First-principles data

At the transition-state theory on r2SCAN+rVV10 level, the reaction Si-H + HF → Si-F + H2 of one molecule with one Si-H bond in Si₄₄N₆₂H₂₆ model of a-SiN:H with 20% hydrogen content (at one 1.48 Å bond selected for a low transition-state energy, attacked Si coordinated by H (1.48 Å) and three N (1.69, 1.72 and 1.78 Å), leaving H by 1 Si) (remark: not checked against measurements; the glass is a bond-switching model; other bonds change too; no tunnelling or back reaction) shows a log10 of the frequency factor in s⁻¹ at 25 °C, zero-point term included of 12.9, a log10 of the first-order rate constant in s⁻¹ at 400 °C for a molecule adjacent to the bond of 2.9, a log10 per-bond rate (s⁻¹, equilibrated with 1 bar of gas, 400 °C) of 2.2, a log10 of the frequency factor in s⁻¹ at 400 °C, zero-point term included of 12.4, a log10 of the first-order rate constant in s⁻¹ at 900 °C for a molecule adjacent to the bond of 6.9 and a log10 per-bond rate (s⁻¹, equilibrated with 1 bar of gas, 900 °C) of 3.7.